Simulation summary

r2SCAN meta-GGA gives the SrBiCuS3(001) surface (Cmcm, No. 63) an ionization potential of 4.53 eV.

r²SCAN+U+rVV10 predicts that the Cu2Mg13O16(001) surface (C2/m, No. 12) has an ionization potential of 7.31 eV.

r²SCAN+U predicts that the Ge3Mo2O9(010) surface (P-1, No. 2) has an ionization potential of 5.80 eV.

r²SCAN+U+rVV10 predicts that the K2Cu7Sn2O12(001) surface (C2/m, No. 12) has an ionization potential of 1.44 eV.

r2SCAN meta-GGA predicts that the Zn2Ge3O8(130) surface (Cmc21, No. 36) has an ionization potential of 6.69 eV.

r2SCAN meta-GGA gives the RaLa2O4(001) surface (Pnma, No. 62) an ionization potential of 4.29 eV.

r²SCAN+rVV10 gives the CsGaSe2-mC16(010) surface an ionization potential of 4.72 eV.

r2SCAN meta-GGA predicts that the β-cadmium diphosphide(001) surface (P43212, No. 96) has an ionization potential of 4.83 eV.

r2SCAN meta-GGA predicts that the SrAs(011) surface (Immm, No. 71) has an ionization potential of 2.42 eV.

r²SCAN+rVV10 predicts that the (100) surface plane of tungsten dinitride (WN2) (Fd-3m, No. 227) has an ionization potential of 6.19 eV.

r2SCAN meta-GGA gives the Ba4Sm2Cu5NbO14(100) surface (P4/mbm, No. 127) (remark: 4f levels left out) an ionization potential of 4.92 eV.

r2SCAN meta-GGA gives the Li7AlNb2O10(010) surface (P2/c, No. 13) an ionization potential of 6.22 eV.

r²SCAN+rVV10 gives the MgZn2Cl6(0001) surface (P-31m, No. 162) an ionization potential of 8.24 eV.

r²SCAN+rVV10 gives the Si2As4Se(100) surface (Pnma, No. 62) an ionization potential of 5.19 eV.

r2SCAN meta-GGA gives the Hg3BeS4(001) surface (I-42m, No. 121) an ionization potential of 5.78 eV.

r2SCAN meta-GGA predicts that the Rb2PdGeO4(001) surface (P21, No. 4) has an ionization potential of 3.48 eV.